AlB2 (P6/mmm, hexagonal)
functional: DFT-r2SCAN
net moment: 0.00 μB per atom

V7O13 (P1)
functional: r²SCAN+U
net moment: 0.45 μB per atom

InPt5Si (P4/mmm, tetragonal)
functional: DFT-r2SCAN
net moment: 0.00 μB per atom

NbPV2 (Cmcm, orthorhombic)
functional: DFT-r2SCAN
net moment: 0.00 μB per atom

As2Ba2O8Pd (C2/m, monoclinic)
functional: r²SCAN+rVV10
net moment: 0.00 μB per atom

CaCuFS (P4/nmm, tetragonal)
functional: r²SCAN+rVV10
net moment: 0.00 μB per atom

Fe2Ir3 (I4/mmm, tetragonal)
functional: DFT-r2SCAN
net moment: 0.00 μB per atom

rutile O2Sn (P42/mnm, tetragonal)
functional: DFT-r2SCAN
net moment: 0.00 μB per atom

Ni2RhTi (P4/mmm, tetragonal)
functional: DFT-r2SCAN
net moment: 0.18 μB per atom

CuGd2O14S2Te2 (P-1, triclinic)
functional: r²SCAN+U
remark: the magnetic order is undecided
net moment: 0.71 μB per atom

Ni2O6SbSc (R3, rhombohedral)
functional: DFT-r2SCAN
net moment: 0.00 μB per atom

G-phase Al16Co7Hf6
functional: DFT-r2SCAN
net moment: 0.22 μB per atom